| Formula | Space group | Functional | net magnetic moment μ [Bohr magnetons per atom] |
|---|---|---|---|
| CuMgRhSn | F-43m, No. 216 | r2SCAN+rVV10 | 0.00 |
| hafnium nitride (HfN) | P6$_3$/mmc, No. 194 | r2SCAN | 0.00 |